Compound; Case; Theory; Remark; Core-level C 1s binding energy (from the vacuum level of the adsorbate-free surface, calibrated to one measured line) [eV]
α-cristobalite SiO2(101) slab with single (Q3) silanols at a coverage of 4.9 nm⁻²; "C atom (in C8H19N2OW; bonded to 3 H and C; one of 6 alike) of the adsorbed product of the step O-W(NtBu)2(NMe2)* + H2O → O-W(NtBu)2(OH)* + HNMe2 (earlier: W(NtBu)2(NMe2)2 binds at O-H and loses NMe2 as HNMe2), surface coverage 0.61 nm⁻²"; PBEsol ΔSCF on r2SCAN+rVV10 geometries; "its lab check passed, but had no case like this; the product may have lower forms"; 289.94